First-principles data

rVV10 run on MgGeSe₂ in #186 finished: bulk elastic modulus = 36 GPa
PET-MAD-S 1.6 (machine-learned potential) run on Li₂TiO₃ in #44 finished: bulk elastic modulus = 114 GPa
DFT-PBEsol run on Cs₂AcLaTeS₃ in #6 finished: bulk elastic modulus = 33 GPa
SevenNet-l3i5 (machine-learned potential) run on MgRh₅ in #189 finished: bulk elastic modulus = 195 GPa
MACE-MPA-0 (machine-learned potential) run on Mn₂Fe₂PdPt in #10 (remark: not the ground state) finished: bulk elastic modulus = 105 GPa
Stillinger-Weber (force field) run on Cd7S2Te5 in R3m finished: bulk elastic modulus = 47 GPa
DFT-r2SCAN run on Mg₂SiGeAs₄ in #82 finished: bulk elastic modulus = 63 GPa
DFT-HSE06 run on MgSc₂CAs in #123 finished: bulk elastic modulus = 104 GPa
DFT-PBEsol run on Al₃GaSnAs₂Se in #8 finished: bulk elastic modulus = 59 GPa
DFT-HSE06 run on BaAgSn in #194 finished: bulk elastic modulus = 36 GPa
PET-MAD-S 1.6 (machine-learned potential) run on PbGe₆Si in #156 finished: bulk elastic modulus = 57 GPa
DFT-PBEsol run on Li₂ScRhO₄ in #10 finished: bulk elastic modulus = 124 GPa
PET-OMat-S (machine-learned potential) run on Sr₂Zn₂In₂GaSn₃ in #5 finished: bulk elastic modulus = 40 GPa
DFT-PBEsol run on Ba₄Si₃O₁₀ in #139 finished: bulk elastic modulus = 136 GPa
DFT-PBEsol run on BTaO₄ in #216 finished: bulk elastic modulus = 138 GPa
PET-MAD-S 1.6 (machine-learned potential) run on TaNbN₂ in #25 finished: bulk elastic modulus = 286 GPa
PET-OMat-S (machine-learned potential) run on Ni₃AuSn₂ in #164 finished: bulk elastic modulus = 132 GPa
DFT-PBEsol run on NaAg₂ScCl₆ in #148 finished: bulk elastic modulus = 30 GPa
rVV10 run on BiSb₃P₄S₄ in #1 finished: bulk elastic modulus = 21 GPa
DFT (LDA) run on Ca2SnSe2S2 in Pbam finished: bulk elastic modulus = 58 GPa
PET-OMat-S (machine-learned potential) run on Ag₂B₂Te₃Se in #5 finished: bulk elastic modulus = 56 GPa
PET-OMAD-S (machine-learned potential) run on Mo₆PtRh in #200 finished: bulk elastic modulus = 265 GPa
PET-MAD-S 1.6 (machine-learned potential) run on Sn2GePb2 in R-3m finished: bulk elastic modulus = 41 GPa
PET-MAD-S 1.6 (machine-learned potential) run on Cs2CaMgBi2 in P-4m2 finished: bulk elastic modulus = 16 GPa
DFT-HSE06 run on BaCuIn5 in P4/mmm finished: bulk elastic modulus = 40 GPa
DFT-PBEsol run on NaLiAl₂O₄ in #166, SL with (m, n) = (1, 1) finished: bulk elastic modulus = 145 GPa
PET-OMat-S (machine-learned potential) run on Zn₆In₂N in #225 finished: bulk elastic modulus = 60 GPa
HISS run on Mg₂In₃ in #166 finished: bulk elastic modulus = 45 GPa
DFT-PBEsol run on Sn₂PbSi in #160 finished: bulk elastic modulus = 45 GPa
PET-OMat-S+D3(BJ) (machine-learned potential) run on Y2In2Se3S3 in Cm finished: bulk elastic modulus = 37 GPa
r2SCAN+D3(BJ) run on HfTiSe2Te2 in P2/m finished: bulk elastic modulus = 30 GPa
DFT-HSE06 run on HfNb₄ in #166 finished: bulk elastic modulus = 158 GPa